First-principles data

formula & system & functional & remark & Gibbs energy barrier at 25 °C (largest rise from the reactants or any minimum reached first) [kJ/mol] \\
\hline
the aqueous oxidation of the Si-Si bond of SiH2(OH)-SiH2F (a cluster model of silicon) by H2O2 & 3 further explicit waters, etchant at 1 mol/L, an alternative to the lowest path found, multistep oxidation & ωB97M-V/C-PCM//B3LYP-D4 & this method missed its lab check & 96.6 \\
the aqueous oxidation of the Ga-As bond of Ga(OH)2(H2O)-AsH2 (a cluster model of GaAs) by H2O2 & no further explicit waters, etchant at 1 mol/L, an alternative to the lowest path found, multistep oxidation & DLPNO-CCSD(T)/CBS//B3LYP-D4 plus ωB97M-V/SMD solvation & this method missed its lab check; the metal has fewer neighbors than in many solids, so may react far more easily than its film; the metal may hold too few waters; ωB97M-V's barriers on metals are below measured ones & 100.9 \\